GGA-PBE predicts that GaAl₂AsSb₂ in P3m1 has a hole mass (harmonic mean over directions) of 0.109 m_e, a shear modulus (Hill average) of 31.94 GPa, a Young's modulus (Hill average) of 79.83 GPa, an elastic constant C11 of 100.6 GPa and an elastic constant C12 of 31.40 GPa.

TPSS predicts that VSiC₂ in P3m1 (at the lattice parameters of WSiC₂) has a density of states within about 0.2 eV of the Fermi level of 0.295 states/eV per atom.

GGA-PBE predicts that LiSi₂ in I4/mcm has a density of states within about 0.2 eV of the Fermi level of 0.324 states/eV per atom.

HSE06@PBE gives ordered MgSe₀.₂₅Te₀.₇₅ in P-4m2 ((100) biaxial strain, ε_∥ = +1.5%, ε_⊥ = 0) a calculated smallest direct gap of 2.841 eV.

GGA-PBEsol gives rock salt TiC (under 5 GPa) (remark: without LO-TO splitting) a highest zone-center phonon of 559 cm⁻¹.

CHGNet 0.3.0+D3(BJ) (machine-learned potential) predicts that LaBiAl₂O₆ in R32 (biaxially strained by +0.75% in the (0001) plane) has a volume of 11.0 Å³ per atom.

GGA-PBE predicts that Ba₄PdO₆ in R-3c has a lowest optical phonon at the zone centre (negative if imaginary) of 53.40 cm⁻¹.

r2SCAN+D4 predicts that GdCuAs₂ in P4/nmm (remark: doubtful) has a spin polarisation near the Fermi level of 1.06 %.